According to DFT-r2SCAN, KPtTl (F-43m, #216) has a D_calc of 7.74 g/cm3, a formation energy with respect to competing phases of 259 meV per atom, a cohesive energy of the solid of 2.87 eV per atom and a DOS at the Fermi level of 0.59 per eV per atom.

At the DFT-r2SCAN level, Ti4CoIr (P3m1) (remark: the magnetic order is undecided) shows a largest atom-resolved magnetic moment of 1.38 Bohr magnetons, a μ_0M_s of 0.25 T, an absolute spin polarisation at the Fermi level of 59 % and a ferromagnetic stabilization energy relative to the lowest competing magnetic order of -1 meV per magnetic atom.

At the DFT-r2SCAN level, CaMn3Pt2 (P6/mmm, #191) shows a largest atom-resolved magnetic moment of 3.97 Bohr magnetons, a μ_0M_s of 0.00 T, an absolute spin polarisation at the Fermi level of 0.00 % and a ferromagnetic stabilization energy relative to the lowest competing magnetic order of -137 meV per magnetic atom.

At the r²SCAN+rVV10 level, PtSnO (P21, #4) shows a magnetic moment per atom of 0.00 Bohr magnetons per atom.

According to DFT-r2SCAN, ReRu2OsIr4 (Amm2, #38) has a K_0 of 384 GPa.

At the DFT-r2SCAN level, InOsO4 (P-421m, #113) shows a rigidity modulus of 82 GPa and a Young's modulus of elasticity of 219 GPa.

According to DFT-r2SCAN, SrCaAu2As2 (P63/mmc, #194) has a magnetic moment per atom of 0.00 Bohr magnetons per atom.

At the DFT-r2SCAN level, W2MnCoB2 (Pmc21, #26) shows a D_calc of 13.33 g/cm3, a cohesive energy of the solid of 6.37 eV per atom and a DOS at the Fermi level of 0.454 per eV per atom.